Calculated properties

crystal & space group & method & absorption cross section per unit volume of a small sphere in water from 400 to 700 nm [μm²/μm³] & absorption cross section per unit volume of a small sphere in water from 700 to 1350 nm [μm²/μm³] \\
\hline
Ca$_{2}$IrNiSn$_{4}$ & Amm2 & DFT (r2SCAN) & 16 & 6.8 \\
AsZr$_{2}$ & P$\bar{6}$2m & DFT (r2SCAN) & 18 & 3.2 \\